Computed values

Compound	Space group	Case	Theory	Calculated band gap [eV]
sodium thallium oxide (NaTlO2)	R-3m	-3% biaxial strain in the (0001) plane	PBE0@PBE	2.58